Simulation summary

Crystal, System, Method, Remark, Result
splitting of surface-bound Si2H6 into 2 surface-bound SiH3 fragments on molybdenum(110) with a pre-existing iodine coverage of 6.2 atoms per nm², supercell area of 1.12 nm², optB88-vdW//rev-vdW-DF2, not checked against measurements; it may split as it lands; an adsorbed state may be short-lived, reaction energy (each species adsorbed separately) -1.12 eV
low-k organosilicate glass (SiCOH) with a 1:3 CH3:Si ratio (Si30C10O55H30 supercell), "reaction Si-CH3 + H2S → Si-SH + CH4 of one molecule with one Si-CH3 bond, averaged over 3 representative bonds", r2SCAN on r2SCAN+rVV10 geometries, the same calculation in r2SCAN+rVV10 missed its lab check on reaction energies; the glass is a bond-switching model, "reaction energy (from the free gas and the empty glass, with the by-product removed to the gas, negative if favourable) -0.58 eV"
Ta(CH3)(NH)Cl* → Ta(CH3)Cl* + NH* on the N-terminated ε-TaN(10-11) surface, -, RPBE//rev-vdW-DF2, this method puts whole depositions too far uphill, reaction energy (each species adsorbed separately) 0.44 eV
Si(110) surface with all other surface sites capped by H, "reaction I* + H* → HI(g) (recombinative desorption) at two top atoms that face each other across a trough (Ge-I and Ge-H), 1.25 nm² supercell", rev-vdW-DF2//r2SCAN+rVV10, not checked against measurements, reaction energy (to the separated products) 2.53 eV
amorphous As2Se3 network, "reaction Se-Se + H2 → Se-H + H-Se of one molecule with one Se-Se bond, selected Se–Se bond, r = 2.37 Å, low TS energy, attacked Se bound to 1 Se and 1 As, leaving Se bound to 1 Se and 1 As at 86° to the bond", PBE0-D3(BJ) on r2SCAN+rVV10 geometries, the same calculation in r2SCAN+rVV10 missed its lab check on reaction energies; a learned potential made the glass, "reaction energy (from the free gas and the empty glass, negative if favourable) -0.09 eV"
amorphous Si3N4 with 4.3 NH2 and 4.3 NH per nm², "etch step (*N)Si(OH)3 + H2O(g) → *NH + Si(OH)4(g) (H2O breaking the last Si-N back bond, with a neighbouring group of the surface as the proton's relay; once the site has reacted with 2 H2O), at the Si that starts bonded to O at 1.62, O at 1.64, O at 1.64 and N at 1.75 Å, whose 1.75 Å bond breaks, 1.16 nm² cell", RPBE//r2SCAN+rVV10, "not checked against measurements; its edge-sharing tetrahedra may be unusually reactive; one patch of a glass that a learned potential made; one site of one small amorphous model; the surface is metastable, as it has a lower form", "reaction energy (from the separated reactants to the separated products) -0.84 eV; reaction energy (from the separated reactants to the adsorbed products, before desorption) -0.67 eV; desorption energy of the gaseous product -0.18 eV"
reaction Sc(acac)3* + H* → Sc(acac)2* + Hacac* on Sc/Si-terminated ScSi(010) (axes c < a < b), "Hacac: acetylacetone (enol), acac: acetylacetonate", rev-vdW-DF2, this method puts whole depositions too far uphill, reaction energy (each species adsorbed separately) -0.10 eV
Si3H8* → SiH3SiH2SiH2* + H* on Co/Si-terminated CoSi(100) with 1.3 iPr-amd per nm², "1.56 nm² cell, iPr-amd: N,N'-diisopropylacetamidinate", rev-vdW-DF2, not checked against measurements; an adsorbate has partly split; an adsorbed state may be short-lived; it may split as it lands, reaction energy (each species adsorbed separately) 0.04 eV
"elementary step *SiF2N(CH3)2 → *SiFN(CH3)2 + *F on the Si/Ti-terminated (131) facet of TiSi2 (C54 structure, a < b < c)", -, RPBE//rev-vdW-DF2, not checked against measurements, reaction energy (each species adsorbed separately) -0.53 eV
Al(C2H5)3Cl* → Al(C2H5)3* + Cl* step on the (101) face of Al/Cu-terminated θ-CuAl2, -, r2SCAN+rVV10//rev-vdW-DF2, this method puts whole depositions too far uphill, reaction energy (each species adsorbed separately) -0.55 eV
SiH4* dissociation into SiH3* and H* on Si-terminated TaSi2(10-12) with 6.5 preadsorbed I atoms per nm², supercell area of 1.53 nm², r2SCAN+rVV10//rev-vdW-DF2, "not checked against measurements; the surface itself rearranges; an adsorbed state may be short-lived; the layer rearranges into a higher form than its reference, and a lower one may exist; the search may have missed a lower arrangement of the layer", reaction energy (each species adsorbed separately) 0.80 eV
LaF3(0001) surface, "ligand transfer F* + BCl3 → Cl* + BFCl2, which hands Cl to a top La atom (originally bonded to 9 F; already with 1 Cl in place of as many F), 1.33 nm² supercell", RPBE//r2SCAN+rVV10, not checked against measurements; other bonds change too, "reaction energy (from the separated reactants to the separated products) -0.43 eV; reaction energy (from the separated reactants to the adsorbed products, before desorption) -0.23 eV; desorption energy of the gaseous product -0.20 eV"
reaction Al(N(CH3)2)Cl* → Al(N(CH3)2)* + Cl* on Al/Cu-terminated η2-CuAl(001) (axes b < c < a), -, RPBE//rev-vdW-DF2, this method puts whole depositions too far uphill, reaction energy (each species adsorbed separately) 0.27 eV
Ir(cod)(a) + O(a) → Ir(cyclo[CH2CH2CHCHCH2CHCHCH])(a) + OH(a) on the Ir(100) facet, "cod: 1,5-cyclooctadiene", RPBE//rev-vdW-DF2, this method puts whole depositions too far uphill, reaction energy (each species adsorbed separately) 0.01 eV
dissociation of adsorbed NH2NH into adsorbed NH2N and H on Pt(111), -, r2SCAN+rVV10//rev-vdW-DF2, not checked against measurements, reaction energy (each species adsorbed separately) 0.12 eV
elementary step AlH3Cl* + * → AlH3* + Cl* on Ni2Al3(10-11) with Al termination, -, rev-vdW-DF2, this method puts whole depositions too far uphill, reaction energy (each species adsorbed separately) -0.22 eV